First-principles data

Q: What does LAK on r²SCAN geometries give for an O atom (bonded to 1 In, 1 Ga and 1 Zn at 1.85 to 2.04 Å) in amorphous InGaZnO4 of low density (5.53 g/cm³) (defect-free, quenched sample 5) (remark: such values missed their lab check; a learned potential made the glass; the sign means little, as η is near 1)?
A: The ¹⁷O quadrupole coupling constant (C_Q) is -4.16 MHz.